Calculated properties

Formula; Symmetry; Case; Theory; DOS within ~0.4 eV of EF [states/eV per atom]
AgCuIn4; I422; Pt substituting for Ag, 1 in 4; r²SCAN; 0.374
SnCuO2; P4mm; Al substituting for Cu, 1 in 8; PBE+D3(BJ); 0.285